{"compound": "Na₂MgMnCl₆", "space_group": "R3, #146", "method": "r2SCAN+U", "mean atomic volume [Å³ per atom]": 22.6}
{"compound": "CsBaPTe₄", "space_group": "P2₁/m, #11", "method": "r2SCAN+rVV10", "mean atomic volume [Å³ per atom]": 39.8}
{"compound": "AgCrO4", "space_group": "C2/m", "method": "r2SCAN+rVV10", "mean atomic volume [Å³ per atom]": 13.7}
{"compound": "CaYPt2", "space_group": "Pmn21", "method": "r2SCAN", "mean atomic volume [Å³ per atom]": 22.5}